DFT results

Task: estimate the RPBE//rev-vdW-DF2 result for the reaction SiClOCH(CH2N(CH3)2)(CH3)* → SiOCH(CH2N(CH3)2)(CH3)* + Cl* on Ni/Si-terminated NiSi(111) (remark: not checked against measurements).
Answer: reaction energy (each species adsorbed separately) -0.77 eV

Q: What does transition-state theory on ωB97M-V//r2SCAN+rVV10 give for bis(ethylcyclopentadienyl)ruthenium adsorbed on a full inhibitor layer of trimethoxy(propyl)silane (bound by Si(nPr)(OMe)3 + H* → SiC5H13O2* + CH4O; 1.6 per nm²), less one molecule per cell, on amorphous Ta2O5 with 4.7 OH/nm² (1.27 nm² supercell, gas pressure 10 Pa) (remark: not checked against measurements; one patch of a glass that a learned potential made; the slab has a lower form; with estimated vibrations)?
A: The log10 of the equilibrium fractional coverage by the intact molecule, ignoring reactions (250 °C) is -3.6.

Q: What does ωB97M-V//r2SCAN+rVV10 give for N2 adsorbed on the clean, buckled-dimer Ge(100)-p(2×2) surface (0.78 intact molecules per nm²) (remark: the same calculation in r2SCAN+rVV10 missed its lab check)?
A: The adsorption energy (negative if bound) is -0.18 eV.

Task: estimate the r2SCAN+rVV10 result for (cyclopentadienyl)tris(dimethylamido)hafnium adsorbed on a full inhibitor layer of pyridine (bound by pyridine → pyridine*; 2.5 per nm²), less one molecule per cell, on Ru (0001), bare (cell footprint 1.57 nm²).
Answer: shortest distance from the molecule's C to the surface's Ru 2.18 Å, height of the precursor's Hf above the undisturbed layer's top heavy atom 2.1 Å and net Bader charge of the adsorbed molecule -0.33 e

Q: What does r²SCAN give for an O atom (bonded to 2 Ga and 1 Zn; 2.62 Å from the defect) at interstitial H (charge -1; as H on metal; nearest metals Ga at 1.7 Å, Ga at 2.0 Å, Zn at 2.9 Å, Ga at 2.9 Å and Ga at 3.4 Å) in amorphous InGaZnO4 of low density (5.53 g/cm³) (remark: not checked against measurements; a learned potential made the glass; usually not the lowest form at this charge; includes a lasting rearrangement of the glass; without the cell's charged background, about 0.2 eV higher per unit of positive charge; with the core hole its sign may differ)?
A: The initial-state O 1s binding-energy shift (relative to its element's mean in the defect-free film) is 0.04 eV and the initial-state O 1s binding-energy shift (relative to the same atom without the defect) is -0.33 eV.

Q: What does HISS + transition-state theory with r2SCAN prefactors give for interstitial H in amorphous In-Ga-Zn oxide (In:Ga:Zn = 1:3:6) (mean over samples) (remark: a learned potential made the glass; the activation energy is too high, to judge by measurements)?
A: The log10 of the defect's diffusivity in cm²/s (charge +1, at 100 °C) is -18.3, the log10 of the defect's diffusivity in cm²/s (charge +1, at 200 °C) is -14.7, the log10 of the defect's diffusivity in cm²/s (charge +1, at 300 °C) is -12.3 and the log10 of the defect's diffusivity in cm²/s (charge +1, at 400 °C) is -10.7.

Q: What does HSE06 (partly with r2SCAN force constants) + T-matrix and Boltzmann transport give for interstitial F in α-Al2O3 [R-3c] (charge -1, no free-carrier scattering, 1e20 defects/cm³, averaged over directions) (remark: the same calculation in r2SCAN missed its lab check on dopants that give free carriers; the defect's scattering is probably a little low)?
A: The reduction of the lattice thermal conductivity at 300 K is 16 % and the added thermal resistivity at 300 K is 5.1 m K/kW.

Task: estimate the transition-state theory on r2SCAN+rVV10 result for the reaction [C2H3O2]* + Ru(EtCp)2 → EtCp* + [C2H3O2]Ru(EtCp)* (Ru(EtCp)2 = bis(ethylcyclopentadienyl)ruthenium) at a full inhibitor layer of acetic acid (bound by AcOH → C2H3O2* + ½ H2; 6.7 per nm²) on Cu (111), bare (1.48 nm² supercell, gas pressure 10 Pa) (remark: not checked against measurements; a surface atom is drawn up, over an unknown barrier; from a constrained structure, not a true saddle; with estimated vibrations).
Answer: Arrhenius activation energy of the reaction from the adsorbed state (250 °C) 4.50 eV, log10 of the prefactor of the reaction from the adsorbed state in s⁻¹ (250 °C) 13.9, log10 of the rate constant of the reaction from the adsorbed state in s⁻¹ (250 °C) -29.5 and log10 of the reaction probability per collision (250 °C) -43.8

Task: estimate the harmonic transition-state theory on r2SCAN+rVV10//rev-vdW-DF2 result for *SiBrCl3 → *SiCl3 + *Br on TaSi2(10-12) (Si-terminated) (remark: the same calculation in rev-vdW-DF2 missed its lab check on barriers).
Answer: log10 of the forward rate constant in s⁻¹ (200 °C) 7.5, log10 of the forward rate constant in s⁻¹ (300 °C) 8.3, log10 of the forward rate constant in s⁻¹ (400 °C) 9.0, log10 of the backward rate constant in s⁻¹ (300 °C, per site at unit coverages) -2.5 and log10 of the reaction probability per collision from the gas (300 °C) -4.6

Q: What does r²SCAN give for an O atom (neighbours In at 2.12 Å (which has 6 O), In at 2.15 Å (4 O), In at 2.16 Å (5 O), In at 2.27 Å (6 O); 2.86 Å from the defect) at an O vacancy (charge +1; the missing O was bonded to 2 In and 1 Zn; nearest metals In at 2.0 Å, Zn at 2.1 Å, In at 2.2 Å, Ga at 3.5 Å and In at 3.5 Å) in amorphous InGaZnO_x (In/Ga/Zn molar ratio 4/2/3) (remark: a learned potential made the glass; it may ionize in a larger cell; this form is never the stable one in HSE06)?
A: The net s spin on the atom (in its PAW sphere) is 0.006 electrons and the net p spin on the atom (in its PAW sphere) is 0.031 electrons.

Task: estimate the ωB97M-V//ωB97X-D3(BJ) result for the gas-phase protolysis MoO2Br2 + CH3CH(CH3)OH → MoO2(CH3CH(CH3)O)Br + HBr (remark: this method missed its lab check on transition metals' reaction enthalpies).
Answer: reaction enthalpy at 298 K -2.7 kJ/mol, Gibbs energy of reaction at 100 °C and 1 bar 8.2 kJ/mol, Gibbs energy of reaction at 200 °C and 1 bar 11.7 kJ/mol, Gibbs energy of reaction at 300 °C and 1 bar 15.1 kJ/mol and Gibbs energy of reaction at 400 °C and 1 bar 18.6 kJ/mol

Task: estimate the a collision-limit estimate on r2SCAN-D4//PBE0-D3(BJ) result for the gas-phase reaction Ir(MeCp)(CO)2 → Ir(MeCp)(CO) + CO (remark: not checked against measurements; a ground state's spin is unsure).
Answer: log10 of an upper bound on the high-pressure rate constant in s⁻¹ (200 °C) -14.1, log10 of an upper bound on the high-pressure rate constant in s⁻¹ (300 °C) -8.4 and log10 of an upper bound on the high-pressure rate constant in s⁻¹ (400 °C) -4.4

Q: What does ωB97X-D3(BJ) give for gaseous Ir(EtCp) (name: (ethylcyclopentadienyl)iridium)?
A: The shortest Ir-C distance (center to ligand) is 2.091 Å and the longest Ir-C distance (center to ligand) is 2.316 Å.

Task: estimate the r2SCAN+rVV10 result for zinc blende AlN with Zn on 12.5% of the cation sites and Mo on 4.17% of the cation sites (stress-free, one quasi-random Al40Zn6Mo2N48 cell).
Answer: volume per cation site 21.45 Å³

Q: What does RPBE give for Si [Fd-3m] (in shear on (110) along [001], other stresses relaxed)?
A: The true shear stress (at 1.4% shear strain) is 1.04 GPa, the true shear stress (at 3.5% shear strain) is 2.60 GPa, the true shear stress (at 7% shear strain) is 5.20 GPa, the true shear stress (at 10.5% shear strain) is 7.74 GPa, the true shear stress (at 14% shear strain) is 10.2 GPa and the true shear stress (at 17.5% shear strain) is 12.4 GPa.

Q: What does r2SCAN+rVV10 give for H_i in zincblende ZnTe?
A: The distance from the H atom to its nearest neighbour, Te (charge +1) is 1.70 Å and the distance from the H atom to its nearest neighbour, Zn (charge -1) is 1.69 Å.

Task: estimate the TASK on r2SCAN geometries result for R3m-phase InGaZnO4 doped on the Zn site at W/(W + Zn) = 11.1 at.% (1.4×10²¹ W atoms/cm³) (crystal with separate Ga and Zn layers, neutral dopants in a periodic supercell, undoped r2SCAN lattice parameters, Cs site symmetry, without SOC) (remark: not checked against measurements).
Answer: mean energy of the lowest majority-spin W d level in the conduction band (above the valence band edge) 4.91 eV, bottom of the lowest majority-spin W d level in the conduction band (above the valence band edge) 4.82 eV, top of the lowest majority-spin W d level in the conduction band (above the valence band edge) 5.00 eV, filling of the lowest majority-spin W d level in the conduction band 0.0 % and share on W of the lowest majority-spin W d level in the conduction band 61 %

Task: estimate the ωB97X-D3(BJ) result for gaseous NbEtCl4⁺ (doublet, cation of: tetrachloro(ethyl)niobium).
Answer: zero-point energy 1.888 eV

Q: What does r²SCAN give for Cl on O's site in amorphous In-Zn oxide (In:Zn = 1:3) (at an O site originally bonded to Zn at 1.98 Å, Zn at 2.03 Å, Zn at 2.04 Å, In at 2.06 Å) (remark: a learned potential made the glass; not checked against measurements; one site in one model)?
A: The reaction energy of filling the O vacancy (negative if favourable) (from ½Cl2, charge 0 when empty and +1 when filled, Fermi level at the conduction band minimum) is -1.87 eV and the reaction energy of filling the O vacancy (negative if favourable) (from ½Cl2, charge +2 when empty and +1 when filled, Fermi level at the conduction band minimum) is -0.82 eV.

Task: estimate the ωB97M-V//ωB97X-D3(BJ) result for the gas-phase dissociative ionization e⁻ + InMe(NiPr2) → InMe⁺ + NiPr2 + 2 e⁻ (remark: not checked against measurements).
Answer: thermochemical threshold energy at 0 K 8.44 eV

Q: What does CCSD(T)//ωB97X-D3(BJ) give for dissociative ionization of gaseous NO2 into NO + O⁺ + 2 e⁻ by electron impact (remark: not checked against measurements)?
A: The thermochemical threshold energy at 0 K is 16.52 eV.

Q: What does r2SCAN+rVV10 give for single Ga atom on freestanding pristine monolayer 1T-HfS2 (remark: this method missed its lab check)?
A: The binding energy (at its deepest site, against the free atom, positive if bound) is 2.21 eV and the energy relative to bulk Ga (at its deepest site) is 0.82 eV.

Task: estimate the LAK on r2SCAN geometries result for a Zn atom (bonded to 4 O; 3.62 Å from the defect) at an O vacancy holding one H (charge -1; as H on metal; the missing O was bonded to 1 In, 1 Ga and 1 Zn; nearest metals Zn at 1.9 Å, In at 2.2 Å, Ga at 2.4 Å, Ga at 3.0 Å and Ga at 3.4 Å) in amorphous InGaZnO_x (In/Ga/Zn molar ratio 2/1/1) (remark: such values missed their lab check; a learned potential made the glass; metals trap two of the electrons, and in HSE06 such forms are almost never as stable as charge +1; includes a lasting rearrangement of the glass).
Answer: quadrupole coupling C_Q of ⁶⁷Zn 20.9 MHz

Q: What does r2SCAN+rVV10 on r2SCAN geometries give for an added Co atom in a-Al2O3 (-1 charge state, Fermi level at the middle of the gap, averaged over supercells using the most stable site in each) (remark: not checked against measurements; a learned potential made the glass; the glass settled further in some cells)?
A: The solution energy (against bulk Co) is 4.26 eV and the solution energy (against a free Co atom) is -0.63 eV.

Q: What does HSE06 give for Ag_Ga in monoclinic Ga2O3 (at the Ga site with 6 O neighbors (average distance 2.00 Å), spin moment 2 μB in the 0 charge state and 1 μB in the -1 charge state) (remark: such energies were too low in their lab check)?
A: The vertical emission energy if radiative (electron capture at charge 0) is 0.89 eV and the vertical photoionization energy (electron release from charge -1) is 2.89 eV.

Q: What does RPBE ΔSCF on r2SCAN+rVV10 geometries give for a C atom (bonded to 3 H and C; one of 2 alike) of intact adsorbed acetone on CoSi2(111) without adsorbates, its outer trilayer consisting of one Co plane between two Si planes (coverage 0.91 × 10¹⁴ cm⁻²) (remark: not checked against measurements; a bond of the surface opens)?
A: The core-level C 1s binding-energy shift (relative to C bonded to 3 H and C in gaseous acetone, after adding the adsorbate-free surface's work function) is -1.77 eV.

Q: What does r²SCAN give for cubic InAs [F-43m]?
A: The lattice constant a is 6.131 Å.
In experiments on InAs (F-43m), a = 6.058 Å (cubic).

Q: What does r2SCAN+rVV10 with HSE06 band edges give for Sn_S in wurtzite CdS [P63mc] (remark: a charge may not be stable; such peaks were too low in GaN)?
A: The emission peak if radiative (hole capture at charge 0) is 0.94 eV.

Q: What does harmonic transition-state theory on RPBE//rev-vdW-DF2 give for bond cleavage in adsorbed SiHBr yielding SiH* + Br* on the Mo/Si termination of tetragonal MoSi2(110)?
A: The log10 of the forward rate constant in s⁻¹ (200 °C) is 8.4, the log10 of the forward rate constant in s⁻¹ (300 °C) is 9.2, the log10 of the forward rate constant in s⁻¹ (400 °C) is 9.8 and the log10 of the backward rate constant in s⁻¹ (300 °C, per site at unit coverages) is 6.3.

Task: estimate the r²SCAN result for an O atom (bonded to 4 In at 2.08 to 2.59 Å) in amorphous form of In2O3 (defect-free, melt-quenched sample 3) (remark: such values missed their lab check; a learned potential made the glass).
Answer: quadrupole coupling C_Q of ¹⁷O -3.22 MHz and field-gradient asymmetry η 0.72

Q: What does RPBE give for the (021) twin boundary of C54-type TiSi2 (a, b, c in order of increasing length) (remark: not checked against measurements)?
A: The grain boundary energy is 1.221 J/m².

Q: What does r2SCAN-D4//ωB97X-D3(BJ) give for the gas-phase dissociative ionization e⁻ + InMe3(NHMe2) → InMe3 + HNMe2⁺ + 2 e⁻ (remark: not checked against measurements)?
A: The thermochemical threshold energy at 0 K is 8.74 eV.